First-principles data

- Fe1 Ge1 Ni1 (Pnma): GGA-PBE E_f -0.15 eV atom⁻¹
- Mo1 O5 Tc1 (Pnma): r2SCAN+U E_f -1.77 eV atom⁻¹
- K4 S3 Zn1 (Cm): r2SCAN meta-GGA E_f -1.21 eV atom⁻¹
- Ge1 N1 Ni2 Sr2 (Immm): GGA-PBEsol E_f -0.58 eV atom⁻¹